DFT results

tetragonal Ge1 Si2 in I4_1/amd, +1.6% equibiaxial strain in (001)
functional: HSE
calculated lowest direct bandgap: 0.811 eV

Sr2TaNO3 in Cmcm, -3.6% biaxial strain in the (010) plane
functional: r2SCAN+rVV10
energy relative to the unstrained structure: 35.67 meV per atom
average in-plane stress (tensile positive): -11.36 GPa